First-principles data

At the rev-vdW-DF2 level, the reaction CH3OH* → CH3* + OH* on Al-terminated D0₂₃-ZrAl3(110) (remark: this method missed its lab check; a lower path, on which other bonds change too, may exist) shows an activation barrier from the adsorbed reactant of 1.26 eV and an energy of the transition state relative to the gas-phase reactant of 0.47 eV.

At the rev-vdW-DF2 level, the reaction Al(CH3)3* → Al(CH3)2* + CH3* on Al-terminated γ-TiAl(110) precovered with 6.6 I per nm² (1.37 nm² cell) (remark: this method missed its lab check on clean surfaces' barriers; the surface itself rearranges; the saddle has no imaginary mode on a rigid slab; the layer rearranges into a higher form than its reference, and a lower one may exist; may include a further rebuilding of the surface; getting through the layer probably has a higher barrier) shows an activation barrier from the adsorbed reactant of 1.71 eV.

According to rev-vdW-DF2, the dissociation of adsorbed SiHCl3 into adsorbed SiHCl2 and adsorbed Cl on the Si-terminated (111) surface of CoSi2 precovered with 3.4 ethylcyclopentadienyl (EtCp) per nm² (1.49 nm² cell) (remark: this method missed its lab check on clean surfaces' barriers; the layer has a lower arrangement that the search missed; the barrier may be too high, as the path starts above the reactants' lowest state; the barrier may be too low, as DFT didn't follow the whole path) has an activation barrier from the adsorbed reactant of 1.87 eV and an energy of the transition state relative to the gas-phase reactant of 1.46 eV.

At the RPBE//rev-vdW-DF2 level, SiH2OC(CH3)(CHC(CH3)(O))* → acac* + SiH2* on Rh(100) (acac: acetylacetonate) (remark: the saddle is mainly another motion than the bond's breaking; a reactant or product has no intact minimum; further bonds break past the saddle) shows an activation barrier from the adsorbed reactant of 0.09 eV.

At the rev-vdW-DF2 level, the reaction Ru(CH3)Cp(CO)2* → Ru(CH3)(CO)2* + (Cp)* on Ru(0001) precovered with 7.5 NH per nm² (1.59 nm² cell) (remark: this method missed its lab check on clean surfaces' barriers; the layer has a lower arrangement that the search missed; DFT didn't follow the whole path; an earlier saddle may be higher) shows an activation barrier from the adsorbed reactant of 1.74 eV and an energy of the transition state relative to the gas-phase reactant of -0.44 eV.

According to r2SCAN+rVV10//rev-vdW-DF2, the reaction HCOOH* → HCOO* + H* on Ir(211) precovered with 1.6 (MeCp) per nm² (1.82 nm² cell) (remark: the same calculation in rev-vdW-DF2 missed its lab check on clean surfaces' barriers) has an activation barrier from the adsorbed reactant of 0.19 eV and a reverse activation barrier from the separately adsorbed products of 1.58 eV.

At the r2SCAN+rVV10//rev-vdW-DF2 level, *AlHCl2 → *AlHCl + *Cl on the Al/Ru-terminated RuAl(110) facet (remark: the same calculation in rev-vdW-DF2 missed its lab check; the slab's lower magnetic state isn't used) shows an activation barrier from the adsorbed reactant of 0.15 eV and an energy of the transition state relative to the gas-phase reactant of -3.16 eV.

At the rev-vdW-DF2 level, the reaction Hf(NH2)Cp2Cl* → HfCp2Cl* + NH2* on Hf/N-terminated HfN(100) (remark: this method missed its lab check) shows an activation barrier from the adsorbed reactant of 0.83 eV.

At the RPBE//rev-vdW-DF2 level, the elementary step CH3C(CH2)N* → CH2C(CH2)N* + H* on the Al/Cu-terminated η2-CuAl(001) surface, with cell axes ordered b < c < a (remark: the barrier may be too low, as DFT didn't follow the whole path) shows an activation barrier from the adsorbed reactant of 1.23 eV.

According to rev-vdW-DF2, the WO2Cl2* → WO2Cl* + Cl* step on Si-terminated t-WSi2(112) at a CH3 precoverage of 4.8 nm⁻² (1.24 nm² cell) (remark: this method missed its lab check on clean surfaces' barriers; the surface itself rearranges; the layer rearranges into a higher form than its reference, and a lower one may exist; the barrier may be far too high, as the path may not begin at the reactant's lowest pose; the saddle has no imaginary mode on a rigid slab) has an activation barrier from the adsorbed reactant of 1.19 eV.

At the rev-vdW-DF2 level, scission of surface-bound CH3OH into surface-bound CH3 and OH on Mo(110) predosed with O to 8.0 atoms/nm² (1.12 nm² cell) (remark: this method missed its lab check on clean surfaces' barriers) shows an activation barrier from the adsorbed reactant of 1.17 eV, a reverse activation barrier from the separately adsorbed products of 2.44 eV and an energy of the transition state less that on the clean surface, both relative to the gas of 0.07 eV.

At the r2SCAN+rVV10//rev-vdW-DF2 level, the reaction Al(CH3)2Cl* → Al(CH3)2* + Cl* on Al/Rh-terminated RhAl(110) precovered with 5.9 Cl per nm² (1.01 nm² cell) (remark: the same calculation in rev-vdW-DF2 missed its lab check on clean surfaces' barriers; the layer rearranges into a higher form than its reference, and a lower one may exist; an adsorbed state may be short-lived; only an estimate, as no saddle converged) shows an activation barrier from the adsorbed reactant of 0.87 eV.

At the optB88-vdW//rev-vdW-DF2 level, the reaction TiCpCl2* → TiCpCl* + Cl* on Si-terminated TiSi(210) (axes b < c < a) (remark: the same calculation in rev-vdW-DF2 missed its lab check) shows an activation barrier from the adsorbed reactant of 0.46 eV.

According to rev-vdW-DF2, the splitting of surface-bound Si2Cl6 into surface-bound SiCl2SiCl3 and Cl on the Co/Si-terminated (100) face of CoSi already carrying 2.6 CH2CHCH2 adsorbates per square nanometer (1.17 nm² cell) (remark: this method missed its lab check on clean surfaces' barriers; it may split as it lands) has an activation barrier from the adsorbed reactant of 0.26 eV.

At the RPBE//rev-vdW-DF2 level, the reaction Hf(N(CH3)2)3(Cp)* → Hf(CH3NCH2)(N(CH3)2)2(Cp)* + H* on Si-terminated HfSi(210) (axes b < c < a) (remark: DFT didn't follow the whole path; the reactant is unbound in this method, so this means little) shows an activation barrier from the adsorbed reactant of 1.45 eV.

At the rev-vdW-DF2 level, hydrogen loss from adsorbed CH2C(CH2)NH (CH2C(CH2)NH* → CH2C(CH2)N* + H*) on the Ni/Si-terminated NiSi(010) slab with bulk axes b < a < c (remark: this method missed its lab check) shows an activation barrier from the adsorbed reactant of 1.16 eV.

At the rev-vdW-DF2 level, the reaction SiHCl3* → SiHCl2* + Cl* on Si-terminated IrSi(011) (axes b < a < c) precovered with 3.8 PF3 per nm² (1.57 nm² cell) (remark: this method missed its lab check on clean surfaces' barriers; a lower path, on which other bonds change too, may exist) shows an activation barrier from the adsorbed reactant of 1.23 eV and an energy of the transition state relative to the gas-phase reactant of 0.89 eV.

At the optB88-vdW//rev-vdW-DF2 level, the reaction Al(dmap)* → Al* + dmap* on Al-terminated NiAl(100) (dmap: 1-dimethylamino-2-propoxide) (remark: the same calculation in rev-vdW-DF2 missed its lab check; DFT didn't follow the whole path) shows an activation barrier from the adsorbed reactant of 0.93 eV.

At the r2SCAN+rVV10//rev-vdW-DF2 level, Al(CH3)2* → Al(CH3)* + CH3* on Al-terminated Ni2Al3(10-11) (remark: the same calculation in rev-vdW-DF2 missed its lab check) shows an activation barrier from the adsorbed reactant of 0.06 eV.

According to optB88-vdW//rev-vdW-DF2, the reaction Cu(P(CH3)3)(acac)* → Cu(CH3C(O)CHC(CH2)O)(P(CH3)3)* + H* on Al-terminated θ-CuAl2(001) precovered with 2.7 CH3CH(CH2)CH3 per nm² (1.83 nm² cell, acac: acetylacetonate) (remark: the same calculation in rev-vdW-DF2 missed its lab check on clean surfaces' barriers; the surface itself rearranges; a bond is so stretched that an adsorbate may be little more than its pieces; the layer rearranges into a higher form than its reference, and a lower one may exist; an adsorbed state may be short-lived; it may split as it lands; the search may have missed a lower arrangement of the layer) has an activation barrier from the adsorbed reactant of 1.82 eV.

At the rev-vdW-DF2 level, the reaction ScCp2Cl* → Sc(cyclo[CCHCHCHCH])CpCl* + H* on Al/Sc-terminated Al3Sc(111) precovered with 15.3 Al per nm² (2.03 nm² cell) (remark: this method missed its lab check on clean surfaces' barriers; the surface itself rearranges; the layer rearranges into a higher form than its reference, and a lower one may exist) shows an activation barrier from the adsorbed reactant of 1.41 eV.

At the rev-vdW-DF2 level, the surface reaction TaCl5_ad → TaCl4_ad + Cl_ad on Al-terminated Al3Ta(110) in the presence of 17.9 coadsorbed Ta per nm² (1.4 nm² cell) (remark: this method missed its lab check on clean surfaces' barriers; an adsorbed state may be short-lived; it may split as it lands; further bonds break past the saddle) shows an activation barrier from the adsorbed reactant of 0.03 eV.

At the rev-vdW-DF2 level, decomposition of adsorbed W(CO)3 to adsorbed W(CO)2 and adsorbed CO on the W(110) surface (remark: this method missed its lab check; only an estimate, as no saddle converged) shows an activation barrier from the adsorbed reactant of 0.57 eV.

According to rev-vdW-DF2, the SiH3N(CH3)2* → N(CH3)2* + SiH3* step on Si-terminated Mo3Si(110) already holding 3.0 CO* per nm² (1.35 nm² cell) (remark: this method missed its lab check on clean surfaces' barriers) has an activation barrier from the adsorbed reactant of 1.54 eV, an energy of the transition state relative to the gas-phase reactant of -0.76 eV and an energy of the transition state less that on the clean surface, both relative to the gas of -0.03 eV.

According to rev-vdW-DF2, bond cleavage in adsorbed CH2OH yielding CHOH* + H* on the Mo/Si termination of tetragonal MoSi2(110) (remark: this method missed its lab check) has an activation barrier from the adsorbed reactant of 0.73 eV.

At the optB88-vdW//rev-vdW-DF2 level, *SiCl2I → *SiCl2 + *I on the Si/Ti-terminated Ti5Si3(0001) facet (remark: the same calculation in rev-vdW-DF2 missed its lab check; the program warned about an electronic state) shows an activation barrier from the adsorbed reactant of 0.57 eV.

According to r2SCAN+rVV10//rev-vdW-DF2, the reaction SiH2I2* → SiH2I* + I* on Si-terminated MnP-type RhSi(011) (axes b < a < c) precovered with 4.4 PF3 per nm² (1.58 nm² cell) (remark: the same calculation in rev-vdW-DF2 missed its lab check on clean surfaces' barriers) has an activation barrier from the adsorbed reactant of 1.10 eV, a reverse activation barrier from the separately adsorbed products of 1.73 eV and an energy of the transition state relative to the gas-phase reactant of 0.68 eV.